First-principles data

At the GGA-PBEsol level, KMg₄As₃ [No. 123] shows a calculated band gap of 0.9 eV.
According to MACE-MPA-0 (machine-learned potential), Ta₂Se₃ [No. 11] (ε_biax = -2.4% in the (100) plane) has a volume of 20 Å³/atom.
At the DFT-LDA level, CaPtAl₃ [No. 107] shows a formation energy of -0.7 eV/atom.
According to PET-OMAD-S (machine-learned potential), MgBeO₂ [No. 8] has a shear modulus (Hill average) of 44.72 GPa, a Young's modulus (Hill average) of 121.0 GPa, a highest zone-centre vibration of the computed cell of 835.3 cm⁻¹, an energy of mixing from BeO and MgO in the P63mc structure of 145.3 meV/atom, a Poisson's ratio (Hill average) of 0.353 and a longitudinal speed of sound in a polycrystal of 8.188 km/s.
At the BEEF-vdW level, TiWN [No. 74] shows a formation energy of -0.7 eV/atom.
At the r²SCAN level, Sr₂Ga₂O₅ [No. 12] (in the Sr₂In₂O₅ lattice) shows a mean distance to the nearest neighbour of 2.078 Å and a mean distance from the Ga site to its 6 nearest neighbours of 2.230 Å.
According to HSE, MgAs₃P [No. 7] has a calculated band gap of 0.7 eV.
At the PET-OMat-S (machine-learned potential) level, Zr₂Ge [No. 129] shows a volume of 20 Å³/atom.